DFT results

We ran GW (G₀W₀@PBE) on cubic SrTiO3 (No. 221) and found that its calculated band-gap energy is 3.30 eV. In the lab, it shows a band gap of 3.2 eV (298 K).

We ran HSEsol on a sheet of MoSeTe and found that its calculated band-gap energy is 1.92 eV.

We ran WC on HoB2 (P6/mmm) (-1% biaxial strain in the (0001) plane) and found that its calculated band-gap energy is 0.00 eV.

When MgCdNF (No. 156) (P = 3 GPa) is calculated with PBE+D3(BJ), the calculated band-gap energy is 0.00 eV.

We ran AM05 on TaNbCN (No. 156) and found that its calculated band-gap energy is 0.00 eV.

When MnCdNF (No. 187) (P = 5 GPa) is calculated with DFT-LDA, the calculated band-gap energy is 0.00 eV.

We ran WC on Ru2PtNiSi4 (No. 6) and found that its calculated band-gap energy is 0.00 eV.

We ran HSE06 hybrid DFT on TiO2 (P3221) (+1.2% biaxial strain in the (11-20) plane) and found that its calculated band-gap energy is 5.03 eV. As measured, unstrained TiO2 (anatase, I41/amd) has a band gap of 3.2 eV (bulk value).

When Ti2W3 (Fmmm) (-2.25% biaxial strain in the (010) plane) is calculated with r2SCAN meta-GGA, the calculated band-gap energy is 0.00 eV.

When Cr3P (I-42m) (-3% biaxial strain in the (110) plane, other dimensions held) is calculated with PW91, the calculated band-gap energy is 0.00 eV.

We ran LAK on Bi2MnAlO6 (R3) and found that its calculated band-gap energy is 0.00 eV.

We ran DFT-LDA on MoIrSiGe (Pmm2) (at 6 GPa) and found that its calculated band-gap energy is 0.00 eV.

We ran DFT (PBEsol) on CaMg3 (I4/mmm) (on the lattice of CaAg3) and found that its calculated band-gap energy is 0.00 eV.

We ran GW (G₀W₀@PBE) on Cu2InGaO4 (P-3m1) (at 12 GPa) and found that its calculated band-gap energy is 1.83 eV.

When ordered Mg0.25Cd0.25Zn0.5O (No. 8) is calculated with HSE06@PBE, the calculated band-gap energy is 2.36 eV.

We ran DFT (PBE) on pre-perovskite PbTiO3 (No. 87) (ε_[110] = +1%, uniaxial) and found that its calculated band-gap energy is 2.40 eV.